DFT results

gas-phase dissociative ionization e⁻ + SnMe(NH2) → SnMe + NH2⁺ + 2 e⁻ by B2GP-PLYP-D3(BJ)//ωB97X-D3(BJ) (remark: not checked against measurements) → thermochemical threshold energy at 0 K 14.32 eV